Calculated properties

amorphous SiO2 with 4.1 OH per nm², MoCl5 adsorbed on a full inhibitor layer of tris(dimethylamino)(methyl)silane (bound by SiMe(NMe2)3 + H* → SiC5H15N2* + C2H7N; 1.4 per nm²), less one molecule per cell,, 1.45 nm² cell by transition-state theory on rev-vdW-DF2//r2SCAN+rVV10 (remark: not checked against measurements; one patch of a glass that a learned potential made; the slab has a lower form; with estimated vibrations) -> E_a(molecular desorption, 400 °C) in the Arrhenius rate law 1.07 eV, base-10 logarithm of the rate constant for desorption of the intact molecule in s⁻¹ at 250 °C 7.9, base-10 logarithm of the rate constant for desorption of the intact molecule in s⁻¹ at 400 °C 10.3, base-10 logarithm of the rate constant for desorption of the intact molecule in s⁻¹ at 550 °C 11.7
non-crystalline Al₂O₃ with 7.2 surface OH groups per square nanometer, trimethoxy(phenyl)silane adsorbed, surface cell area 2.22 nm² by transition-state theory on optB88-vdW//r2SCAN+rVV10 (remark: not checked against measurements; one patch of a glass that a learned potential made; the slab has a lower form) -> E_a(molecular desorption, 250 °C) in the Arrhenius rate law 1.70 eV, base-10 logarithm of the rate constant for desorption of the intact molecule in s⁻¹ at 150 °C 0.6, base-10 logarithm of the rate constant for desorption of the intact molecule in s⁻¹ at 250 °C 4.5, base-10 logarithm of the rate constant for desorption of the intact molecule in s⁻¹ at 350 °C 7.1, base-10 logarithm of the rate constant for desorption of the intact molecule in s⁻¹ at 450 °C 9.0
clean Ru(0001), RuO4 adsorbed, surface cell area 1.01 nm² by transition-state theory on optB88-vdW//r2SCAN+rVV10 (remark: not checked against measurements; a lower, reacted state exists) -> E_a(molecular desorption, 250 °C) in the Arrhenius rate law 4.08 eV, base-10 logarithm of the rate constant for desorption of the intact molecule in s⁻¹ at 150 °C -31.9, base-10 logarithm of the rate constant for desorption of the intact molecule in s⁻¹ at 250 °C -22.5, base-10 logarithm of the rate constant for desorption of the intact molecule in s⁻¹ at 350 °C -16.2, base-10 logarithm of the rate constant for desorption of the intact molecule in s⁻¹ at 450 °C -11.7
amorphous Si3N4 with 4.3 NH2 and 4.3 NH per nm², (tert-butylimido)tris(dimethylamido)tantalum adsorbed, 1.16 nm² cell by transition-state theory on ωB97M-V//r2SCAN+rVV10 (remark: not checked against measurements; crowded by its periodic images; one patch of a glass that a learned potential made; the slab has a lower form) -> E_a(molecular desorption, 250 °C) in the Arrhenius rate law 1.17 eV, base-10 logarithm of the rate constant for desorption of the intact molecule in s⁻¹ at 150 °C 5.3, base-10 logarithm of the rate constant for desorption of the intact molecule in s⁻¹ at 250 °C 8.0, base-10 logarithm of the rate constant for desorption of the intact molecule in s⁻¹ at 350 °C 9.8, base-10 logarithm of the rate constant for desorption of the intact molecule in s⁻¹ at 450 °C 11.1
clean W(110), (cyclopentadienyl)tris(dimethylamido)hafnium adsorbed on a full inhibitor layer of butyl(dimethylamino)dimethylsilane (bound by SiMe2(nBu)(NMe2) → SiC8H20N* + ½ H2; 2.0 per nm²), less one molecule per cell,, surface cell area 1.48 nm² by transition-state theory on rev-vdW-DF2//r2SCAN+rVV10 (remark: not checked against measurements; it binds more strongly between the inhibitors; rates may be too high at low temperature; with estimated vibrations) -> E_a(molecular desorption, 250 °C) in the Arrhenius rate law 0.70 eV, base-10 logarithm of the rate constant for desorption of the intact molecule in s⁻¹ at 150 °C 10.7, base-10 logarithm of the rate constant for desorption of the intact molecule in s⁻¹ at 250 °C 12.3
non-crystalline Ta₂O₅ with 4.7 surface OH groups per square nanometer, MoCl5 adsorbed on a full inhibitor layer of acetic acid (bound by AcOH + OH* → C2H3O2* + H2O; 3.9 per nm²), less one molecule per cell,, surface cell area 1.27 nm² by transition-state theory on HSE06-D3(BJ)//r2SCAN+rVV10 (remark: not checked against measurements; one patch of a glass that a learned potential made; the slab has a lower form; with estimated vibrations) -> E_a(molecular desorption, 400 °C) in the Arrhenius rate law 1.82 eV, base-10 logarithm of the rate constant for desorption of the intact molecule in s⁻¹ at 250 °C -0.3, base-10 logarithm of the rate constant for desorption of the intact molecule in s⁻¹ at 400 °C 3.7, base-10 logarithm of the rate constant for desorption of the intact molecule in s⁻¹ at 550 °C 6.1
non-crystalline HfO₂ with 6.7 surface OH groups per square nanometer, dimethylbis(methylcyclopentadienyl)hafnium adsorbed on a full inhibitor layer of (dimethylamino)trimethylsilane (bound by SiMe3(NMe2) + H* → SiC3H9* + C2H7N; 2.5 per nm²), less one molecule per cell,, surface cell area 1.19 nm² by transition-state theory on ωB97M-V//r2SCAN+rVV10 (remark: not checked against measurements; one patch of a glass that a learned potential made; with estimated vibrations) -> E_a(molecular desorption, 250 °C) in the Arrhenius rate law 1.13 eV, base-10 logarithm of the rate constant for desorption of the intact molecule in s⁻¹ at 150 °C 4.9, base-10 logarithm of the rate constant for desorption of the intact molecule in s⁻¹ at 250 °C 7.5, base-10 logarithm of the rate constant for desorption of the intact molecule in s⁻¹ at 350 °C 9.2